Computed values

r²SCAN run on cubic Sc4Se3N (Pm-3m) (remark: doubtful: it includes the strain energy of another functional's geometry) finished: enthalpy of mixing ΔH_mix from the Fm-3m end members ScSe and ScN = 352.5 meV/atom